First-principles data

rev-vdW-DF2 gives the band of the symmetric Mo-Cl stretch of Cl bonded to Mo (one mode per cell) at the reacting site after the step O-MoCl4* + N2H4 → O-MoCl3(NHNH2)* + HCl (earlier: MoCl5 binds at O-H and loses Cl as HCl) on OH-terminated α-cristobalite SiO₂(101) with 4.9 single Si-OH groups per nm² (computational cell 1.6 nm² in area) (remark: not checked against measurements; the product may have lower forms; less sure, as it couples to atoms that were held) an IR intensity per cell with the field normal to the surface of 0.1 km/mol.